DFT results

According to r2SCAN+rVV10, Ag2CuTaTe4 in P-42m has a density of 6.78 g/cc, a decomposition energy (negative if stable) of -6 meV/atom and an energy of cohesion of 3.85 eV per atom. At the DFT (PBEsol) level, Ba2Hg in I4/mmm shows a ξ0 (clean limit) of 1568 nm, a product λ⟨ω²⟩ of EPC constant and mean square phonon frequency of 22 meV², a λL (clean limit) of 65 nm, an electron-phonon-coupling-weighted log-average phonon energy of 6.1 meV and a pair-breaking current density in the absence of defects of 2 MA/cm². At the DFT (PBEsol) level, Ti2NbGeC2 in P63/mmc shows an average volume per atom of 12.4 Å³/atom. At the HSE06 hybrid DFT level, SrHBr in P4/nmm shows a calculated direct gap Eg^dir of 4.82 eV. According to PBEsol+DMFT at 600 K, paramagnetic, chromium selenide bromide (CrSeBr) in Pmmn (double counting: following, kelvin: 600) has a paramagnetic DMFT band gap of 0.8 eV, a largest screened local moment along one axis from paramagnetic DMFT of 3.2 μB and a largest equal-time local moment ⟨m_z²⟩^(1/2) from dynamical mean-field theory (DMFT) of 3.41 μB. At the r2SCAN+rVV10 level, CsSnBr2Cl in P4/mmm shows a formation energy per atom of -1.47 eV per atom. At the PBEsol, for the best-conducting or the mean polarisation level, BaIn6 in Cmmm (wavelength: 633, thickness: 10) shows a lowest plasmon energy for the most conductive or the average polarisation of 10.19 eV. At the r2SCAN+rVV10 level, CsUVO6 in P21/c shows a formation energy per atom of -2.96 eV per atom.